Computed values

## vapor-phase ligand metathesis of SiCl₂(CH₂CH₃)₂ with Zn(C₂H₅)₂ giving SiCl(CH₂CH₃)₃ and Zn(C₂H₅)Cl
PBE0-D3(BJ)//ωB97X-D3(BJ) results
remark: not checked against measurements
activation enthalpy at 298 K (from separated reactants, singlet path): 106.9 kJ/mol

## bare diamond(100), with symmetric dimers (2×1), surface C atom (bonded to H and 3 C; 0.1 Å above the adsorbate-free surface's top heavy atom) beside reacted MeOH (split into CH3O (on C) and H (on C)), coverage 0.99 per nm²
HSE06 ΔSCF on r²SCAN+rVV10 geometries results
remark: other products may be lower
core-level C 1s binding energy (from the vacuum level of the adsorbate-free surface, calibrated to one measured line): 290.55 eV
core-level C 1s binding-energy shift (relative to the substrate's own line): -0.45 eV

## SiH₃SiHSiH₃ on Si-terminated tetragonal MoSi₂(112) with 8.1 preadsorbed Cl atoms per nm², supercell area of 1.24 nm²
optB88-vdW//rev-vdW-DF2 results
remark: the same calculation in rev-vdW-DF2 missed its lab check on clean surfaces; the surface itself rearranges; the layer rearranges into a higher form than its reference, and a lower one may exist; the layer has a lower arrangement that the search missed; may include a further rebuilding of the surface
formation energy (against SiH4(g) and H2(g)): -0.48 eV
change in adsorption energy from the clean surface (positive if weaker): 0.63 eV

## Al–N bond cleavage in Al(OH)F(H₂O)-NHAl(OH)₂(H₂O) (a cluster model of AlN) by HF in aqueous solution, 3 added explicit waters, c(etchant) = 1 mol/L, via initial addition of the new group to the metal
ωB97M-V/SMD//B3LYP-D4 results
remark: this method missed its lab check; the metal has fewer neighbors than in many solids, so may react far more easily than its film; the metal may hold too few waters; ωB97M-V's barriers on metals are below measured ones; forms with a further bridge, which can be much lower, were left out
gas-phase electronic part of the Gibbs energy barrier at 25 °C: 41.3 kJ/mol
continuum solvation part of the Gibbs energy barrier at 25 °C: 23.8 kJ/mol
zero-point part of the Gibbs energy barrier at 25 °C: -8.1 kJ/mol
thermal enthalpy part of the Gibbs energy barrier at 25 °C: -1.1 kJ/mol
entropic (-TΔS) part of the Gibbs energy barrier at 25 °C: 1.6 kJ/mol

## amorphous Ga-Zn-O with Ga:Zn = 5:1, O atom (bonded to 2 Ga; 3.73 Å from the defect) at interstitial H (charge -1; as a hydroxyl; nearest metals Ga at 2.4 Å, Ga at 2.5 Å, Ga at 2.8 Å, Ga at 3.0 Å and Ga at 3.2 Å)
r2SCAN results
remark: such values missed their lab check; a learned potential made the glass; metals trap two of the electrons; includes a lasting rearrangement of the glass
quadrupole coupling C_Q of ¹⁷O: 4.52 MHz
field-gradient asymmetry η: 0.88

## the gas-phase ligand exchange TiH2I2 + SiH4 → TiH3I + SiH3I
collision-limit rate theory on ωB97M-V//ωB97X-D3(BJ) results
remark: not checked against measurements; no saddle was found, and the real rate may be far lower; the pair may lose H2 instead
log10 of an upper bound on the reaction probability per collision (100 °C, high-pressure limit): -15.2
log10 of an upper bound on the reaction probability per collision (200 °C, high-pressure limit): -11.8
log10 of an upper bound on the reaction probability per collision (300 °C, high-pressure limit): -9.6
log10 of an upper bound on the reaction probability per collision (400 °C, high-pressure limit): -8.1

## SiH₃SiHSiH₃/IrSi(011) (b < a < c setting, Si-terminated) with 8.9 Cl/nm² preadsorbed, supercell area of 1.57 nm²
optB88-vdW//rev-vdW-DF2 results
remark: the same calculation in rev-vdW-DF2 missed its lab check on clean surfaces; the layer rearranges into a higher form than its reference, and a lower one may exist; an adsorbate has partly split; an adsorbed state may be short-lived
change in adsorption energy from the clean surface (positive if weaker): 1.61 eV

## heavily germanium-doped AlP (F-43m, 1.5×10²¹ dopant atoms/cm³ on 6.25% of the aluminum sites), periodic impurity array (q = 0), undoped r2SCAN latt. params., site sym. -43m
r2SCAN results
remark: not checked against measurements
mean nearest-neighbor distance of Ge: 2.396 Å
displacement of Ge from the lattice site: 0.00 Å
mean nearest-neighbor distance of the replaced atom in the undoped host: 2.372 Å